First-principles data

Crystal & Space group & Case & expt. & Theory & Remark & Result \\
\hline
orthorhombic NbY$_3$O$_7$ & C222$_1$ & - & - & r2SCAN & signs depend on the cell's orientation & piezoelectric constant e$_{14}$ -0.10 C/m2; piezoelectric constant e$_{25}$ 0.06 C/m2; piezoelectric constant e$_{36}$ -0.61 C/m2 \\
monoclinic Sn$_2$TeSe$_6$ & C2/m & - & - & HSE06 & - & clamped-ion dielectric permittivity ε(∞) 11.7; index of refraction 3.42; double refraction 1.015; normal-incidence reflectance below the band gap 0.299; high-frequency polarizability α$_∞$ 45.2 Å³ per formula unit \\
Pb2ZrTiO6 & Cm & - & PbZr0.5Ti0.5O3 (alloy): bulk modulus = 76 GPa (ceramic, sample possibly porous) & r2SCAN & - & dω_max/dP 6.8 cm-1/GPa; Gruneisen parameter of the highest phonon mode 1.06; modulus of volume elasticity 113 GPa \\
orthorhombic C$_4$H$_7$InO$_5$ & Cmcm & free carriers (electrons) & - & HSE06+SOC & - & Seebeck coefficient S at T = 600 K and doping concentration 1e+18 cm⁻³ -556 μV K⁻¹; Seebeck coefficient S at T = 600 K and doping concentration 1e+19 cm⁻³ -360 μV K⁻¹; Seebeck coefficient S at T = 600 K and doping concentration 1e+20 cm⁻³ -175 μV K⁻¹; Seebeck coefficient S at T = 600 K and doping concentration 1e+21 cm⁻³ -47 μV K⁻¹ \\
monoclinic Fe$_3$OF$_5$ & C2/m & - & - & r²SCAN+U & - & rms vibrational amplitude of Fe in the a direction at 298 K 0.078 Å; square root of the b-axis mean-square displacement of Fe at 298 K 0.081 Å; √⟨u_c²⟩ of Fe at 298 K 0.080 Å; rms vibrational amplitude of O in the a direction at 298 K 0.077 Å; square root of the b-axis mean-square displacement of O at 298 K 0.117 Å; √⟨u_c²⟩ of O at 298 K 0.074 Å \\
Sc5SiSe4 & I4/m & - & - & r2SCAN & - & superconducting transition temperature for μ* = 0.10 0.28 K; superconducting transition temperature for μ* = 0.16 0.00 K \\
spinel Sc$_2$ZnO$_4$ & - & - & - & r2SCAN & - & 1D u$_{rms}$(Zn) at 0 K 0.042 Å; 1D u$_{rms}$(Sc) at 0 K 0.041 Å; 1D u$_{rms}$(O) at 0 K 0.052 Å \\
monoclinic Y2O3 & C2/m & - & - & r2SCAN & - & isochoric specific heat capacity (298 K) 0.447 J/g·K \\
Ca2P2S6 & P21/c & electrons & - & HSE06+SOC & - & Seebeck coefficient S at T = 300 K and doping concentration 1e+18 cm⁻³ -630 μV K⁻¹; Seebeck coefficient S at T = 300 K and doping concentration 1e+19 cm⁻³ -432 μV K⁻¹; Seebeck coefficient S at T = 300 K and doping concentration 1e+20 cm⁻³ -244 μV K⁻¹; Seebeck coefficient S at T = 300 K and doping concentration 1e+21 cm⁻³ -102 μV K⁻¹ \\
tetragonal Ca$_2$Ga$_2$SiO$_8$H$_2$ & I$\bar{4}$2m & - & - & r2SCAN & - & fixed-lattice dE_CBM/dT at 300 K -0.41 meV/K; fixed-lattice zero-point renormalisation of the conduction band edge -225 meV; CBM renormalization at 300 K without thermal expansion -293 meV \\
trigonal Ga$_3$Ca$_3$SbSi$_2$O$_{14}$ & P321 & - & - & r2SCAN & signs depend on the cell's orientation & nonlinear optical coefficient d$_{11}$ -1.08 pm/V \\
monoclinic Nb$_2$Y$_5$O$_{12}$ & C2/m & - & - & r2SCAN & - & rms vibrational amplitude of Y in the a direction at 298 K 0.064 Å; square root of the b-axis mean-square displacement of Y at 298 K 0.068 Å; √⟨u_c²⟩ of Y at 298 K 0.065 Å; rms vibrational amplitude of Nb in the a direction at 298 K 0.059 Å; square root of the b-axis mean-square displacement of Nb at 298 K 0.079 Å; √⟨u_c²⟩ of Nb at 298 K 0.065 Å \\
cubic InSi$_{23}$ & Pm$\bar{3}$n & T/K = 300 & - & r2SCAN & - & cubic-to-harmonic force ratio in percent at classical thermal displacements 16; percent 4-phonon contribution to τ⁻¹ of heat-carrying phonons 10; 100 × κ$_C$/(κ$_P$ + κ$_C$) 5 \\
monoclinic Ca$_4$HoO$_{10}$B$_3$ & Cm & - & - & r2SCAN & - & ΔE$_f$ -3.24 eV atom⁻¹ \\
tetragonal CaZrAs$_2$O$_8$ & I$\bar{4}$m2 & - & - & r2SCAN & - & highest infrared-active longitudinal optical mode frequency 955 1/cm \\
hexagonal ordered Sr$_{0.5}$Ca$_{0.5}$As & P$\bar{6}$2m & T/K = 600 & - & r²SCAN+rVV10 & - & median mean free path of heat carriers 20 nm; v$_{median}$ of heat-carrying phonons 2.5 km/s; median relaxation time τ of the heat carriers 6.9 ps \\